{"formula": "monoclinic hafnium(IV) oxide", "sg": "#14", "case": "S_O–Y_Hf center, charge 0, spin 1/2, on the O site with 3 Hf at a mean 2.08 Å, about C1 symmetry, nucleus: Hf with 7 O at 2.06 to 2.27 Å and 1 S at 2.76 Å, 2.76 Å from the atom with the most spin", "xc": "DD-PBE0 on HSE06 geometries", "remark": "this charge is never the stable one; the isotropic part lacks core polarization", "¹⁷⁷Hf isotropic hyperfine parameter a_iso [MHz]": -10.3, "¹⁷⁷Hf dipolar HFC A_dip (A∥ = A_iso + 2A_dip) [MHz]": 0.30}